Computed values

Q: What does r2SCAN give for the recoil ejection of Cl from the surface of initially bare Mo(100), then modified (added Cl: 20.2 per nm²) (kick along the outward normal to the Cl atom, which has 1 Cl-Mo bond to the surface and lies 2.27 Å below the highest atom, 0.79 nm² cell at 0 K)?
A: The length of its Cl-Mo bond to the surface (before the kick) is 2.31 Å, the Bader charge of the kicked Cl (before the kick) is -0.51 e and the mean Bader charge of the Mo bonded to it (before the kick) is 1.21 e.